DFT results

DFT-HSE06 gives substitutional Ni on the Pd site (Ni<sub>Pd</sub>) (6-fold site) in LuPdAl (P31m) (1 out of 9) a substitution energy E<sub>sub</sub> of 0.99 eV.

DFT-PBEsol gives substitutional As on the S site (As<sub>S</sub>) (site 3 of 4) in Ti<sub>2</sub>Sn<sub>2</sub>S<sub>5</sub>Se<sub>3</sub> (Cm) (1 out of 10) a substitution energy E<sub>sub</sub> of 1.32 eV.

r²SCAN+rVV10 predicts that substitutional Au on the Pt site (Au<sub>Pt</sub>) in Pt<sub>4</sub>Cu<sub>3</sub>Al (C2/m) (1 out of 16) (remark: doubtful: it includes the strain energy of another functional's geometry) has a substitution energy E<sub>sub</sub> of 0.46 eV.

SevenNet-l3i5 (machine-learned potential) gives substitutional Pd on the Cu site (Pd<sub>Cu</sub>) (next to 8 Cu and 4 Pt) in Pt<sub>2</sub>AuCu<sub>5</sub> (I4/mmm) (1 out of 20) a substitution energy E<sub>sub</sub> of -0.10 eV.